Simulation summary

When SrW2O7 (space group P-1) is calculated with r2SCAN, the calculated least direct gap is 0.98 eV.

We ran r2SCAN+U on NiFe2O4 (space group I2_12_12_1) and found that its calculated least direct gap is 2.21 eV.